First-principles data

cubic WN (space group Pm-3m, #221), Ir_W, rich limits set by the pure elements or spontaneous vacancies, ignoring other compounds / PBEsol on r2SCAN geometries (remark: not checked against measurements) / solution energy (W-rich, Ir from bulk Ir): 2.22 eV / solution energy (N-rich, Ir from bulk Ir): 1.12 eV
non-crystalline SiO2 of normal mass density from a bond-switching simulation, one NO molecule, at one cell's lowest site, centred 3 Å from the nearest atom of the undisturbed glass, closest contact N to O 2.77 Å / rev-vdW-DF2 on r2SCAN+rVV10 geometries (remark: not checked against measurements; the glass is a bond-switching model; the search can miss sites where the gas takes an electron or reacts) / solution energy (from the free gas, negative if bound): -0.30 eV
NbSi2 (space group P6222), Ga on Nb's site, rich limits set by the pure elements or spontaneous vacancies, ignoring other compounds / DFT (r2SCAN) (remark: not checked against measurements) / solution energy (Nb-rich, Ga from bulk Ga): 4.48 eV / solution energy (Si-rich, Ga from bulk Ga): 2.88 eV
an extra Bi atom in amorphous Ta4N5, relaxed from the largest voids, mean over sites / PBEsol on r2SCAN geometries (remark: not checked against measurements; a learned potential made the glass; an estimate, as the glass settled further at some sites) / solution energy (against bulk Bi): 1.80 eV
an extra Mg atom in amorphous HfO2, charge +2, Fermi level at mid-gap, mean over cells' lowest sites / DD-PBE0 on r2SCAN geometries (remark: not checked against measurements; a learned potential made the glass; the glass settled further in some cells) / solution energy (against a free Mg atom): -4.52 eV
palladium interstitial in amorphous Si3N4, charge +1, Fermi level at mid-gap, mean over cells' lowest sites / DD-PBE0 on r2SCAN geometries (remark: not checked against measurements; a learned potential made the glass; the guest binds to a flaw of the glass in some cells) / solution energy (against a free Pd atom): -1.41 eV
orthorhombic Ni2Si (space group Pnma, #62), Mo_i / DFT (r2SCAN) (remark: not checked against measurements; it pushes an atom of Ni off its site) / solution energy (against bulk Mo): 3.89 eV
amorphous phase of CaMgSi2O6, one Ar atom, at one cell's lowest site, centred 2.65 Å from the nearest atom of the undisturbed glass, closest contact Ar to Ca 2.78 Å / PBE0-D3(BJ) on r2SCAN+rVV10 geometries (remark: not checked against measurements; a learned potential made the glass) / solution energy (from the free gas, negative if bound): 0.76 eV